Simulation summary

LuPt2Si (Pnma), (110) surface | DFT (r2SCAN) | E$_{vac}$ − E$_{F}$: 4.4 eV
Pt$_{5}$InSi (P4/mmm), (112) surface plane | DFT (r2SCAN) | E$_{vac}$ − E$_{F}$: 5.1 eV